DFT results

DFT (LDA) gives a bilayer of WSSe (S-W-Se from the bottom) on WSe2 sliding from AbA BcB to AbA CaC stacking (site order bottom to top, uppercase = anion, coherently strained layers) (remark: not checked against measurements; the LDA lacks long-range dispersion) an interlayer binding energy (in AbA BcB stacking) of 13.22 meV/Å². LC-ωPBE-D3(BJ)/SMD//B3LYP-D4 gives aqueous Si–O scission in a Si(OH)F$_{2}$-OSiH$_{3}$ cluster used to model SiO$_{2}$ (H2O as the attacking species, H$_{2}$PO$_{4}$⁻ as the assisting anion) (associative pathway, 3 additional explicit waters, etchant concentration 1 mol/L) (remark: this method missed its lab check) a Gibbs free energy of the fourth transition state (Si-O bond cleavage) relative to the separated reactants at 25 °C of 36.5 kJ/mol and a free energy of the product complex with respect to the isolated reactants at 25 °C of 6.6 kJ/mol. RPBE//rev-vdW-DF2 gives the reaction SiHCl2* → SiCl2* + H* on Ru(0001) (remark: not checked against measurements) a reaction energy at infinite separation of the adsorbed species of -0.13 eV. rev-vdW-DF2//r²SCAN+rVV10 predicts that the reaction O-SiMe2(NMe2)* + MeOH → O-SiMe2(OMe)* + HNMe2 (co-reactant's ligand exchange; following O-H* + SiMe2(NMe2)2 → O-SiMe2(NMe2)* + HNMe2; the grafted Si is bonded to one O of the surface) on α-cristobalite SiO2(101) with 4.9 single silanols per nm² (1.63 nm² cell) (remark: not checked against measurements) has an E$_{ads}$ of the unreacted molecule (negative = bound) of -0.75 eV, a reaction energy from separated reactants to separated products of -0.24 eV and a reaction energy at the most stable site found, from separated reactants to separated products of -0.38 eV. LC-ωPBE-D3(BJ)/SMD//B3LYP-D4 predicts that the aqueous cleavage of the Ga-O bond of Ga(OH)2(H2O)-OGa(OH)2(H2O) (a cluster model of Ga2O3) by H3PO4 (3 further explicit waters, etchant at 1 mol/L, an alternative to the lowest path found, a path on which the metal first binds the new group) (remark: this method missed its lab check; the metal has fewer neighbors than in many solids, so may react far more easily than its film; the metal may hold too few waters; ωB97M-V's barriers on metals are below measured ones; forms with a further bridge, which can be much lower, were left out) has an activation free energy at 25 °C (largest rise from the reactants or any earlier minimum) of 30.1 kJ/mol. HSE06-D3(BJ)//r²SCAN+rVV10 gives the reaction N-H* + MoO2Cl2 → N-MoO2Cl* + HCl at a full inhibitor layer of 1,2-ethanedithiol (bound by ethanedithiol + NH2* → C2H5S2* + NH3; 3.4 per nm²) on a-Si$_{3}$N$_{4}$ with an areal density of 4.3 per nm² for NH$_{2}$ and 4.3 per nm² for NH (supercell area of 1.16 nm²) (remark: not checked against measurements; its edge-sharing tetrahedra may be unusually reactive; one patch of a glass that a learned potential made; the reference layer relaxed to a lower form; the slab has a lower form) a transition-state energy referenced to the reactants at infinite separation of 0.54 eV, an energy barrier with respect to the adsorbed state of 1.29 eV, a ΔE, separated reactants → adsorbed products of 0.19 eV and a reaction energy from the separated reactants to the separated products of 0.20 eV. HSE06 + Boltzmann transport with a constant mean free path predicts that KAg2 (space group P63/mmc) (r2SCAN structure) (remark: the same calculation in r2SCAN missed its lab check) has an apparent Hall density at T = 295 K based on the magnitude of the average R$_{H}$ of 2.92 ×10²² cm⁻³ and a Hall mobility per nanometre of carrier mean free path (T = 295 K) of 1.05 cm²/Vs. r²SCAN+rVV10 predicts that a free-standing (001) film of 6 cation layers cut from polar orthorhombic (Pca21) HfO2 (polar axis c, with 1 HF taken up on each face per 26 Å² cell, faces named by its polarization as cut) (remark: not checked against measurements; the film left that phase as it relaxed, and what it became depends on the search) has a mean cation–anion bond length in cation layer 1 (numbered from the positively polarized face) of 2.084 Å, a mean cation–anion bond length in cation layer 2 (numbered from the positively polarized face) of 2.127 Å, a mean cation–anion bond length in cation layer 3 (numbered from the positively polarized face) of 2.124 Å, a mean cation–anion bond length in cation layer 4 (numbered from the positively polarized face) of 2.123 Å, a mean cation–anion bond length in cation layer 5 (numbered from the positively polarized face) of 2.124 Å and a mean cation–anion bond length in cation layer 6 (numbered from the positively polarized face) of 2.086 Å. DFT-r2SCAN predicts that a free-standing 1.06 nm diameter [0001] nanowire of WC (space group P-6m2) (24 atoms per repeat, as W12C12) has a fractional coordination loss 1 − ⟨Z⟩/Z$_{bulk}$ of the ideal cut (neighbors within 2.64 Å) of 17 % and a fraction of undercoordinated atoms in the ideal bulk-cut structure of 50 %. DFT-r2SCAN gives TiSi$_{2}$ (space group No. 70) (a < b < c axis setting) (remark: not checked against measurements) a bulk Sharvin conductance per unit area in the [100] direction at 300 K of 0.669 ×10¹⁵ S/m². RPBE//rev-vdW-DF2 gives alpha-WB (remark: not checked against measurements) a harmonic formation enthalpy at 298 K of -0.374 eV per atom. scalar-relativistic r²SCAN predicts that an isolated pair of neutral Zn and Ga atoms (lowest electronic state found, head-on collision, by centre-of-mass energy) (remark: not checked against measurements) has a r$_{min}$(E = 1 eV) of 1.945 Å, a r$_{min}$(E = 3 eV) of 1.764 Å, a r$_{min}$(E = 10 eV) of 1.510 Å, a r$_{min}$(E = 30 eV) of 1.256 Å, a r$_{min}$(E = 100 eV) of 1.002 Å and a r$_{min}$(E = 300 eV) of 0.787 Å. PBEsol + defect scattering theory predicts that oxygen displaced off-center from the gold lattice site in AuAl (space group No. 11) (Au 2e site, nearest neighbor Al at 2.59 Å, β = 92°) (remark: not checked against measurements) has a Δρ$_{0}$,avg/c in the dilute limit of 18.4 μΩ cm per at.%. HSE06-D3(BJ)//r²SCAN+rVV10 predicts that the etch step (*Si)2(*SiCl)SiCl → the surface without it + SiCl2(g) (SiCl2 leaving, with its neighbour's Cl; once the site has reacted with 1 Cl2) on bare Si(100)-p(2×2) buckled-dimer surface (cell area 1.18 nm²) (remark: r2SCAN+rVV10 missed its lab check on desorption; for the first to leave a perfect terrace) has a reaction energy to the separated products of 5.75 eV and an E$_{des}$(product) of 2.81 eV. transition-state theory with Eckart tunneling on PW6B95-D3(BJ)//ωB97X-D3(BJ) gives the gas-phase ligand-exchange reaction SiH$_{2}$Cl$_{2}$ + AlI$_{3}$ → SiHCl$_{2}$I + AlHI$_{2}$ (remark: not checked against measurements) a log10(k$_{∞}$/cm³ molecule⁻¹ s⁻¹) at 100 °C of -24.6, a log10(k$_{∞}$/cm³ molecule⁻¹ s⁻¹) at 200 °C of -22.6, a log10(k$_{∞}$/cm³ molecule⁻¹ s⁻¹) at 300 °C of -21.4 and a log10(k$_{∞}$/cm³ molecule⁻¹ s⁻¹) at 400 °C of -20.4. RPBE//rev-vdW-DF2 predicts that dissociation of adsorbed SiF$_{3}$I into adsorbed SiF$_{3}$ and an adsorbed I atom on Si-terminated IrSi(011) (axes b < a < c) has an apparent activation energy relative to the gas-phase reactant of 1.01 eV. DFT-HSE06 gives Te vacancy filled by OH in a freestanding 2H-MoTe$_{2}$ monolayer (remark: the same atoms are lower as another defect; not checked against measurements) a formation energy when neutral (from O2 gas, H2 gas and solid Te) of -0.80 eV. r²SCAN+rVV10 predicts that Ga$_{0.75}$Sc$_{0.25}$N (wurtzite), Lu content 2.08% of cation sites (fully relaxed, single Ga$_{35}$Sc$_{12}$LuN$_{48}$ SQS) has a density of 5.475 g/cc, an effective polar phonon wavenumber perpendicular to c of 541 1/cm and an effective polar phonon frequency along c of 475 1/cm. DFT-r2SCAN gives Ta on B's site in zinc-blende BP (space group F-43m) (charge +2, Ta relaxed off the site) an on-site force constant of Ta along the softest direction of 10.2 eV/Å², an on-site force constant of Ta along the intermediate principal axis of 33.7 eV/Å² and a largest eigenvalue of the on-site force-constant matrix of Ta of 33.7 eV/Å². DFT (LDA) predicts that the 16-formula-unit anatase TiO$_{2}$ cell containing 2 Al_Ti and 1 oxygen vacancy (V_O) (one SQS supercell, lattice and ions fully relaxed) (remark: the same calculation in r2SCAN+rVV10 missed its lab check; these methods wrongly put other TiO2 phases below rutile) has an energy relative to rutile of 14.6 meV per formula unit. transition-state theory on rev-vdW-DF2//r²SCAN+rVV10 gives the etch step (*Si)2(*SiH)GeH + Cl2(g) → (*Si)2GeHCl + *SiHCl (Cl2 breaking the Ge-Si dimer bond) on H-terminated Si$_{0.5}$Ge$_{0.5}$(100)-(2×1) surface with one H per dimer atom (initial Ge site coordination: 1 H at 1.54 Å + 3 Si at 2.40/2.41/2.44 Å, A$_{cell}$ = 1.22 nm²) (remark: r2SCAN+rVV10 missed its lab check on barriers; a lower path may exist; one random arrangement of the alloy) a lg(r/s⁻¹) per free surface site at 25 °C, starting from the gas at a pressure of 1 Torr of 3.6, a lg(r/s⁻¹) per free surface site at 250 °C, starting from the gas at a pressure of 1 Torr of 3.3, a lg(r/s⁻¹) per free surface site at 600 °C, starting from the gas at a pressure of 1 Torr of 3.3, a log10 k (k in s⁻¹) at 25 °C, starting from the adsorbed state of 9.4, a log10 k (k in s⁻¹) at 250 °C, starting from the adsorbed state of 10.7 and a log10 k (k in s⁻¹) at 600 °C, starting from the adsorbed state of 11.4. LC-ωPBE-D3(BJ)/SMD//B3LYP-D4 predicts that peracetic acid-mediated oxidation of the Si–H bond of SiH$_{2}$(GeH$_{3}$)-H (a molecular model of SiGe) in water (explicit solvation by 3 extra waters, 1 molar etchant, oxidation in more than one elementary step) (remark: this method missed its lab check) has an activation free energy at 25 °C (largest rise from the reactants or any earlier minimum) of 157.0 kJ/mol and a log₁₀(k$_{TST}$/s⁻¹) per bond (25 °C, [etchant] = 1 M) of -14.7. HSE06 on r²SCAN geometries gives an In atom (bonded to 5 O; 3.64 Å from the defect) at interstitial H (charge -1; as H on metal; nearest metals Zn at 1.8 Å, In at 1.8 Å, Ga at 2.3 Å, Zn at 2.6 Å and In at 3.5 Å) in amorphous multicomponent oxide with In, Ga and Zn cations in a mole ratio of 3:1:2 (remark: such values missed their lab check, which had only other elements; a learned potential made the glass; usually not the lowest form at this charge) a ¹¹⁵In nuclear quadrupole coupling constant (C_Q) of -297 MHz. r²SCAN+rVV10 gives polar orthorhombic (Pca21) Hf0.5Zr0.5O2 with Ce on 6.25% of the cation sites ((001) film at -2% biaxial strain, one quasi-random Hf15Zr15Ce2O64 cell, lowest unconstrained path found for polarization reversal in 32 formula units) an average volume per cation in the transition-state structure of 33.23 Å³ and a computed energy gap (at the transition state) of 2.54 eV. DFT-r2SCAN gives a Zn atom (bonded to 5 O at 1.98 to 2.22 Å) in low-density a-InGaZnO$_{4}$ (ρ = 4.75 g/cm³) (quenched structure 6, no defects) (remark: such values missed their lab check; a learned potential made the glass) a C_Q(⁶⁷Zn) of 17.4 MHz and an EFG asymmetry parameter η of 0.77. r²SCAN+rVV10 predicts that the reaction Al* + F* + H2(g) → AlH* + HF(g) at a top Al atom (originally bonded to 3 O and 3 F) on fluorinated alpha-Al$_{2}$O$_{3}$(0001), 15.3 F/nm² (cell area 1.37 nm²) (remark: not checked against measurements) has a ΔE of ligand uptake of 2.21 eV. ωB97M-V gives the gas-phase reaction Ni(dmap)2 → NiH(dmap) + CH3N(CH3)CH2C(CH3)O (dmap: 1-dimethylamino-2-propoxide) (remark: this method missed its lab check on main-group barriers; the saddle lies below the separated products; spin-contaminated; a ground state's spin is unsure; the products need a change of spin) a single-step activation enthalpy at 298 K of 165.4 kJ/mol and an activation entropy of an individual reaction step at 298 K and 1 bar of 11 J/(mol K). DFT-r2SCAN predicts that heavily boron-doped 3C-SiC (F-43m, doping concentration 3.0×10²¹ cm⁻³, 6.25% Si-site substitution) (periodically repeated neutral dopants, lattice constants fixed at the undoped r2SCAN values, no SOC) (remark: the same calculation in HSE06 missed its lab check) has a plasma effective mass of holes (undoped host, rigid bands, same carrier density) of 0.734 m₀ and a rigid-band unscreened plasma energy of the pristine host at equal hole density of 2.38 eV. B2GP-PLYP-D3(BJ)//ωB97X-D3(BJ) gives gaseous SiCpCl3 (name: trichloro(cyclopentadienyl)silane) (remark: not checked against measurements) an ionisation energy (vertical) of 8.81 eV, an IP_ad of 8.45 eV, an electron affinity (adiabatic) of 0.37 eV and an anion vertical detachment energy of 2.48 eV. rev-vdW-DF2 gives an ordered monolayer of the phosphonic acid C11H23O3P (R-PO(OH)2 → RPO3H* + ½ H2, R = undec-10-enyl) on bare Cu(111) surface (grafting density 3.64 molecules/nm², 1 per simulation cell) (remark: this kind of calculation missed its lab check) a film thickness from the topmost atom of the uncoated substrate to the topmost atom of the monolayer, ignoring hydrogen of 12.0 Å. B2GP-PLYP-D3(BJ)//ωB97X-D3(BJ) gives the gas-phase dissociative electron attachment e⁻ + Si(nPr)(OMe) → Si(OMe)⁻ + nPr (remark: not checked against measurements) a thermochemical threshold at 0 K of 2.51 eV. r²SCAN+rVV10 predicts that epitaxial Os strained to the in-plane lattice of V(110) (film thickness 1 ML) (remark: the slab's magnetism may be an artefact) has a work function of 4.96 eV, a shortest interfacial bond length to substrate V of 2.49 Å, an average Bader charge of the first-layer atoms of -0.51 e, a top-layer spin magnetic moment per atom (Hirshfeld, absolute value) of 0.00 Bohr magnetons and a top-layer ε$_{d}$ relative to E$_{F}$ of -1.93 eV.